Computed values

We ran harmonic transition-state theory on r2SCAN+rVV10//rev-vdW-DF2 on the reaction Ni(CH₂CHCH₂)₂* → Ni(CH₂CHCH₂)(CH₂CCH₂)* + H* on Ni-terminated δ-Ni₂Si(100) (axes b < a < c) precovered with 8.6 SiCl per nm² (simulation cell of 1.05 nm² in the surface plane) (remark: the same calculation in rev-vdW-DF2 missed its lab check on clean surfaces' barriers; the surface itself rearranges; the layer rearranges into a lower form than its reference; an adsorbed state may be short-lived; the layer has a lower arrangement that the search missed; the layer rearranges into a higher form than its reference, and a lower one may exist; the barrier may be too low, as DFT didn't follow the whole path) and found that its log10 of the reverse rate constant in s⁻¹ at 300 °C, per site at unit coverages is -21.1.
When SiCl₃(ads) → SiCl₂(ads) + Cl(ads) on tetragonal MoSi₂(110) (Mo/Si termination) is calculated with harmonic transition-state theory on rev-vdW-DF2 (remark: this method missed its lab check on barriers), the log10 of the reverse rate constant in s⁻¹ at 300 °C, per site at unit coverages is 10.6.
When I transfer to the surface (SiH₂I₂* → SiH₂I* + I*) on the Si-terminated CoSi₂(111) slab with a preadsorbed Cl layer of 9.0 atoms nm⁻² (simulation cell of 1.12 nm² in the surface plane) is calculated with harmonic transition-state theory on RPBE//rev-vdW-DF2 (remark: the surface itself rearranges; the layer rearranges into a higher form than its reference, and a lower one may exist; may include a further rebuilding of the surface; only an estimate, as no saddle converged), the log10 of the reverse rate constant in s⁻¹ at 300 °C, per site at unit coverages is 13.1.
When the reaction SiH3CH3* → SiH2CH3* + H* on Si-terminated NbSi2(10-12) precovered with 7.8 CH3 per nm² (1.53 nm² cell) is calculated with harmonic transition-state theory on RPBE//rev-vdW-DF2 (remark: the surface itself rearranges; the layer rearranges into a higher form than its reference, and a lower one may exist; an adsorbed state may be short-lived; the barrier may be far too high, as the path may not begin at the reactant's lowest pose; may include a further rebuilding of the surface), the log10 of the reverse rate constant in s⁻¹ at 300 °C, per site at unit coverages is 5.8.
We ran harmonic transition-state theory on RPBE//rev-vdW-DF2 on the reaction Ru(CH2C(CH)CH2)(CO)3* → Ru(CO)3* + CH2C(CH)CH2* on Al/Ru-terminated RuAl(110) (remark: the barrier may be far too high, as the path may not begin at the reactant's lowest pose) and found that its log10 of the reverse rate constant in s⁻¹ at 300 °C, per site at unit coverages is 8.3.
When the reaction SiH3Cl* → SiH3* + Cl* on Si-terminated MnP-type RhSi(011) (axes b < a < c) precovered with 4.4 PF3 per nm² (simulation cell of 1.58 nm² in the surface plane) is calculated with harmonic transition-state theory on rev-vdW-DF2 (remark: this method missed its lab check on clean surfaces' barriers), the log10 of the reverse rate constant in s⁻¹ at 300 °C, per site at unit coverages is -2.7 and the log10 of the reactive sticking probability at 300 °C, assuming no blocking by the layer is -13.9.
We ran harmonic transition-state theory on RPBE//rev-vdW-DF2 on H₂* → 2 H* on Si-terminated WSi₂(112) (tetragonal phase) at 12.1 O nm⁻² precoverage (simulation cell of 1.24 nm² in the surface plane) (remark: the surface itself rearranges; the layer rearranges into a higher form than its reference, and a lower one may exist; the barrier may be too high, as the path starts above the reactants' lowest state; may include a further rebuilding of the surface; the products may have a lower form, or attract) and found that its log10 of the reverse rate constant in s⁻¹ at 300 °C, per site at unit coverages is 4.3.
When the reaction COH* → OH* + C* on Al/Co-terminated CoAl(110) is calculated with harmonic transition-state theory on optB88-vdW//rev-vdW-DF2 (remark: the same calculation in rev-vdW-DF2 missed its lab check on barriers), the log10 of the reverse rate constant in s⁻¹ at 300 °C, per site at unit coverages is 1.6.
We ran harmonic transition-state theory on optB88-vdW//rev-vdW-DF2 on the reaction H2O* + F* → HF* + OH* on Pt(111) (remark: the same calculation in rev-vdW-DF2 missed its lab check on barriers; a lower minimum than the products' lies just after the saddle; the saddle is mainly another motion than the bond's breaking) and found that its log10 of the reverse rate constant in s⁻¹ at 300 °C, per site at unit coverages is 12.6.
We ran harmonic transition-state theory on rev-vdW-DF2 on the reaction W((CH3)3CN)* → W(CH3C(CH2)(CH3)N)* + H* on W(110) (remark: this method missed its lab check on barriers; the barrier may be too low, as DFT didn't follow the whole path) and found that its log10 of the reverse rate constant in s⁻¹ at 300 °C, per site at unit coverages is 4.6.
We ran harmonic transition-state theory on r2SCAN+rVV10//rev-vdW-DF2 on the reaction SiI* + H* → HI* + Si* on Si-terminated TaSi2(10-12) precovered with 7.9 Si per nm² (simulation cell of 1.53 nm² in the surface plane) (remark: the same calculation in rev-vdW-DF2 missed its lab check on clean surfaces' barriers) and found that its log10 of the reverse rate constant in s⁻¹ at 300 °C, per site at unit coverages is 11.8.
When the reaction Ru(cod)(CO)2* → Ru(CO)2* + cod* on Ru(0001) (cod: 1,5-cyclooctadiene) is calculated with harmonic transition-state theory on RPBE//rev-vdW-DF2 (remark: a ligand is bound by another atom than usual; a much lower path may exist; DFT didn't follow the whole path; the saddle is mainly another motion than the bond's breaking), the log10 of the reverse rate constant in s⁻¹ at 300 °C, per site at unit coverages is 1.3.
We ran harmonic transition-state theory on optB88-vdW//rev-vdW-DF2 on the reaction AlH2(Cp)* → AlH2* + (Cp)* on Al-terminated NiAl(100) (remark: the same calculation in rev-vdW-DF2 missed its lab check on barriers; the barrier may be far too high, as the top wasn't joined to the reactant; no saddle, as the path falls straight to the products) and found that its log10 of the reverse rate constant in s⁻¹ at 300 °C, per site at unit coverages is 4.4 and its log10 of the reactive sticking probability at 300 °C is 0.0.
We ran harmonic transition-state theory on rev-vdW-DF2 on CH₂C(CH₂)N* → CH₂C(CH)N* + H* on Al/Cu-terminated η2-CuAl(001) (axes b < c < a) (remark: this method missed its lab check on barriers; the surface itself rearranges) and found that its log10 of the reverse rate constant in s⁻¹ at 300 °C, per site at unit coverages is 5.5.
We ran harmonic transition-state theory on r2SCAN+rVV10//rev-vdW-DF2 on the reaction Mo(NH3)I3* → Mo(NH2)I3* + H* on Mo/N-terminated β-Mo2N(001) (remark: the same calculation in rev-vdW-DF2 missed its lab check on barriers; the program warned about an electronic state; close to its periodic image, so may depend on the cell's size; may include the slab's own magnetism; only an estimate, as no saddle converged) and found that its log10 of the reverse rate constant in s⁻¹ at 300 °C, per site at unit coverages is -2.1.
We ran harmonic transition-state theory on r2SCAN+rVV10//rev-vdW-DF2 on the reaction MoO2Cl2* + Si* → MoO2Cl* + SiCl* on Si-terminated Mo3Si(110) precovered with 11.8 O per nm² (1.35 nm² cell) (remark: the same calculation in rev-vdW-DF2 missed its lab check on clean surfaces' barriers; the surface itself rearranges; the layer rearranges into a higher form than its reference, and a lower one may exist; an adsorbed state may be short-lived; the layer has a lower arrangement that the search missed; the barrier may be too high, as the path starts above the reactants' lowest state) and found that its log10 of the reverse rate constant in s⁻¹ at 300 °C, per site at unit coverages is -33.6.